With TASK, we obtain for a vacant O site near the interface of orthorhombic-phase Hf₀.₅Zr₀.₅O₂(100) on amorphous Al₂O₃ (3.4 Å deep in the a-Al₂O₃ layer measured from interface 1, bonded to 3 Al) (remark: one site in one model; a metastable level in HSE06; the same calculation in HSE06 missed its lab check) a CTL (+1/0) relative to the o-Hf₀.₅Zr₀.₅O₂ VBM of 3.63 eV.
With HISS, we obtain for an O vacancy with added 2 H near the interface of orthorhombic Hf0.5Zr0.5O2(100) on amorphous SiO2 (5.7 Å into the amorphous SiO2 from interface 1) (remark: one site in one model; includes a wider rearrangement of the stack; the same calculation in HSE06 missed its lab check) a CTL (+2/0) relative to the o-Hf₀.₅Zr₀.₅O₂ VBM of 4.06 eV.